First-principles data

r2SCAN predicts that Y2CF2 (space group #164) has a u_rms of Y along c at 298 K of 0.066 Å, an rms displacement of Y perpendicular to c at 298 K of 0.066 Å, a u_rms of C along c at 298 K of 0.079 Å, an rms displacement of C perpendicular to c at 298 K of 0.073 Å, a u_rms of F along c at 298 K of 0.086 Å and an rms displacement of F perpendicular to c at 298 K of 0.090 Å.
r2SCAN gives LaNiSi2 (space group #63) (remark: without LO-TO splitting) a highest-frequency Γ mode without LO–TO splitting of 359 cm^-1.
r2SCAN gives Gd2W2O9 (space group #14) (at 300 kelvin) a cubic-to-harmonic force ratio in percent at classical thermal displacements of 14, a percentage contribution of four-phonon processes to the scattering of heat-carrying phonons of 5 and a Wigner coherence term as a percentage of total κ_L of 21.
r²SCAN with spin–orbit coupling gives electrons in the conduction band of Hg3CdTe4 (space group #31) (remark: The undoped crystal's own electrons and holes change the coefficient by 10 μV/K or more up to 10¹⁸ per cm³ at 300 K, up to 10¹⁸ at 600 K and up to 10¹⁹ at 900 K, and the second set's often at heavier doping and lower temperature too. Those values hang on the gap, and on giving electrons and holes the same relaxation time. r2SCAN can close a real gap) a peak τ-scaled power factor σS²/τ at room temperature of 0.61 ×10¹⁰ W/(m K² s), a peak τ-scaled power factor σS²/τ at 600 K of 1.9 ×10¹⁰ W/(m K² s) and a peak τ-scaled power factor σS²/τ at 900 K of 4.0 ×10¹⁰ W/(m K² s).